r2SCAN run on monoclinic Ag3 Au8 [C2/m, monoclinic] finished: energy of formation = -0.06 eV per atom
LDA run on Sn3Ge2 [Cm] finished: energy of formation = 0.16 eV per atom
SCAN+rVV10 run on BiInSb2Se6 [Cm], sheet, 1 layer (remark: doubtful: it includes the strain energy of another functional's geometry) finished: energy of formation = -0.29 eV per atom
PET-OMat-S+D3(BJ) (machine-learned potential) run on tetragonal Mg1 Te1 [P42/mnm, tetragonal] finished: energy of formation = -0.77 eV per atom [lab value: Mg1 Te1 (wurtzite, P63mc): formation enthalpy -209.3 kJ/mol (298 K)]
rev-vdW-DF2 run on SnGe3Te4 [Cmc21] finished: energy of formation = -0.11 eV per atom
LDA run on monoclinic Cd2 O1 S1 [Cm, monoclinic] (remark: doubtful: it includes the strain energy of another functional's geometry) finished: energy of formation = -0.83 eV per atom
r2SCAN+rVV10 run on monoclinic Cu1 Mn1 S6 Sn2 [Pm, monoclinic] (remark: doubtful: it includes the strain energy of another functional's geometry) finished: energy of formation = -0.52 eV per atom
r2SCAN run on SnGe5Si2 [I-4] finished: energy of formation = 0.03 eV per atom
PBEsol run on monoclinic Au3 Pd1 Ti8 V4 [Cm, monoclinic] finished: energy of formation = -0.32 eV per atom
SevenNet-l3i5 (machine-learned potential) run on triclinic Ge6 Mg5 O24 Zn7 [P1, triclinic] finished: energy of formation = -1.89 eV per atom
r2SCAN run on hexagonal Ni6 Sc1 Si6 [P6/mmm, hexagonal] finished: energy of formation = -0.55 eV per atom
PET-OMat-S (machine-learned potential) run on orthorhombic ordered Cs0.5Rb1.5PtBi2 [Amm2, orthorhombic] finished: energy of formation = -0.32 eV per atom
HSE06 run on tetragonal Al1 Co8 [I4/mmm, tetragonal] (remark: doubtful: it includes the strain energy of another functional's geometry) finished: energy of formation = -0.22 eV per atom
LDA run on orthorhombic C3 Ge1 Sn1 [Imm2, orthorhombic] (remark: doubtful: it includes the strain energy of another functional's geometry) finished: energy of formation = 1.10 eV per atom
BEEF-vdW run on orthorhombic Ga1 Hf2 Sb2 Zr4 [Amm2, orthorhombic] finished: energy of formation = -0.59 eV per atom
optB88-vdW run on monoclinic Hg1 K1 S1 [C2/m, monoclinic] (remark: doubtful: it includes the strain energy of another functional's geometry) finished: energy of formation = -0.79 eV per atom
MACE-MPA-0 (machine-learned potential) run on tetragonal Ag2 Al6 Co1 Ni3 [I4mm, tetragonal] finished: energy of formation = -0.44 eV per atom
r2SCAN run on orthorhombic Au1 Sr1 Zn1 [Pnma, orthorhombic] finished: energy of formation = -0.61 eV per atom
r2SCAN+SOC run on rhombohedral Cu1 Pt2 Sc4 Zn1 [R-3m, rhombohedral] (remark: doubtful: it includes the strain energy of another functional's geometry) finished: energy of formation = -0.88 eV per atom
r2SCAN run on hexagonal Al3 Ni1 Pd1 Pt1 Zr3 [P-6, hexagonal] finished: energy of formation = -0.88 eV per atom
WC run on monoclinic La6 S2 Sb1 Te3 [C2/m, monoclinic] (remark: doubtful: it includes the strain energy of another functional's geometry) finished: energy of formation = -1.76 eV per atom
HSE06 run on Ag3SiTe4 [I-42m] (remark: doubtful: it includes the strain energy of another functional's geometry) finished: energy of formation = -0.13 eV per atom
PBEsol run on rutile HfO2 finished: energy of formation = -3.63 eV per atom [lab value: HfO2 (monoclinic, P21/c): formation enthalpy -1117.6 kJ/mol (298 K, combustion calorimetry)]
SevenNet-l3i5 (machine-learned potential) run on monoclinic Ag1 Al2 Au1 O4 [C2/m, monoclinic] finished: energy of formation = -1.94 eV per atom
PET-OMat-S (machine-learned potential) run on HfZr2Ti5N8 [R3m] finished: energy of formation = -1.76 eV per atom
OFR2 run on rhombohedral Al1 Fe1 Mn1 Mo1 V1 [R3m, rhombohedral] (remark: doubtful: it includes the strain energy of another functional's geometry) finished: energy of formation = -0.23 eV per atom
r2SCAN run on orthorhombic Ag1 Fe2 S3 [Cmce, orthorhombic] finished: energy of formation = -0.19 eV per atom
PET-OMAD-S (machine-learned potential) run on trigonal ordered CdS0.5Se0.5 [P3m1, trigonal] finished: energy of formation = -0.59 eV per atom
PBEsol run on Ti4In3 [P63/m] finished: energy of formation = -0.13 eV per atom
optB86b-vdW run on tetragonal Ru1 Sb2 Sr1 [P4/nmm, tetragonal] (remark: doubtful: it includes the strain energy of another functional's geometry) finished: energy of formation = -0.52 eV per atom
r2SCAN+D3(BJ)+SOC run on rhombohedral Al4 Ge2 Rh1 Y1 [R-3m, rhombohedral] (remark: doubtful: it includes the strain energy of another functional's geometry) finished: energy of formation = -0.66 eV per atom
SevenNet-l3i5 (machine-learned potential) run on Pb4Sn2S2TeSe3 [Cm] finished: energy of formation = -0.48 eV per atom